First-principles data

compound  symmetry  method  bulk modulus B0 [GPa]
Co₃In₂O₈  C2/m, No. 12  r²SCAN  203
Ti₁₂Mo₂FeNi  Cmmm, No. 65  PET-OMat-S (machine-learned potential)  121
PuTa₂Rh₉  P3̄m1, No. 164  PET-OMat-S (machine-learned potential)  245
Ta₄W₃  Cm, No. 8  EAM (force field)  234